Within r²SCAN+D3(BJ), SnH₄ [C2/c] (under 2 GPa pressure) is found to have a lowest zone-center optical phonon frequency (negative if imaginary) of 45.13 cm⁻¹.